Crystal & Space group & Case & Theory & Remark & Result \\
\hline
In$_2$Ga$_5$P$_7$ & #160 & (0001) in-plane biaxial strain of +1.5% & GFN1-xTB (tight binding) & - & energy relative to the unstrained cell 4.444 meV/atom; mean in-plane stress, positive in tension 2.015 GPa \\
ordered Ba$_{0.5}$Sr$_{0.5}$HfS$_3$ & #187 & - & hybrid DFT (HSE06) & - & calculated smallest direct gap 0.811 eV \\
ordered PdGe$_{0.5}$Si$_{0.5}$ & #8 & - & DFT (PBEsol) & - & density of states within about 0.4 eV of the Fermi level 0.257 states/eV per atom \\
WMo$_2$N$_3$ & #194 & (0001)-plane biaxial strain: -2.4%, cell clamped out of plane & DFT (PBEsol) & - & density of states within about 0.4 eV of the Fermi level 0.438 states/eV per atom; energy relative to the unstrained cell 33.75 meV/atom; mean in-plane stress, positive in tension -23.69 GPa \\
Sc$_2$Ge$_2$Te$_5$ & #164 & pressure: 8 GPa & rev-vdW-DF2 & - & volume 24.7 Å³ per atom \\
Ca$_3$VCAs$_2$ & #187 & - & DFT (PBE) & - & magnetic moment 0.33 μB per atom \\
Sn$_2$Pb$_3$Si$_3$ & #160 & (0001) in-plane biaxial strain of -1% & DFT (PBE) & - & volume 31.9 Å³ per atom \\
ScInN2 & C2/m & +2% biaxial strain in the (001) plane, other dimensions held & DFT (PBEsol) & doubtful & energy relative to the unstrained cell 13.11 meV/atom \\